Simulation summary

At the ωB97X-D3(BJ) level, gaseous CBrI (name: bromoiodomethylene) shows a Hirshfeld charge on the C atom of -0.11 e, a Hirshfeld charge on the Br atom of 0.05 e and a Hirshfeld charge on the I atom of 0.06 e.

According to ωB97X-D3(BJ), gaseous CCl2Br2⁺ (doublet, rearranged, cation of: dibromodichloromethane) (remark: the ion is at best metastable) has a Hirshfeld charge on the C atom of 0.04 e, a Hirshfeld charge on each Cl atom of 0.13 e, a Hirshfeld charge on each Br atom of 0.35 e, a Hirshfeld spin population on the C atom of 0.02, a Hirshfeld spin population on each Cl atom of 0.00 and a Hirshfeld spin population on each Br atom of 0.49.